First-principles data

[DFT-PBEsol] Zn6S5Se (P3m1), (0001) biaxial strain, ε = +0.75%: lattice parameter a = 3.848 angstrom, lattice parameter c = 18.67 angstrom, D_calc = 4.381 g/cm³, mean nearest-neighbour (NN) spacing = 2.331 angstrom, shortest center-to-vertex distance in the S coordination polyhedron = 2.313 angstrom, longest S bond length in the first coordination shell = 2.343 angstrom
[DFT-PBEsol] SnGe2Te3 (I4/mmm), at 3 GPa: lattice parameter a = 4.201 angstrom, lattice parameter c = 17.75 angstrom, D_calc = 6.856 g/cm³, mean nearest-neighbour (NN) spacing = 2.897 angstrom, shortest center-to-vertex distance in the Te coordination polyhedron = 2.860 angstrom, longest Te bond length in the first coordination shell = 3.042 angstrom